Calculated properties

At the SG4 level, Ca2LaAlN (Cmmm) shows an average DOS within approximately ±0.4 eV of the Fermi level of 0.813 states/eV per atom. According to HSE06 hybrid DFT, the (010) surface of Fe2Ir (Cmcm) (13.2 Å film) (remark: not the ground state) has a computed energy gap of 0.00 eV. According to DFT (PBEsol), the (10-10) surface plane of Mg2Pd3Sn (P-3m1) (film thickness 3.9 Å) has an electron work function of 3.54 eV. At the PBEsol+DMFT level, a neutral manganese monovacancy in CsMnF4 (P4/n) (24-atom host supercell) shows a long-time d-shell moment in the paramagnet (maximum over sites) of 3.930 μ_B and a max. d-shell μ_inst of 3.982 μ_B.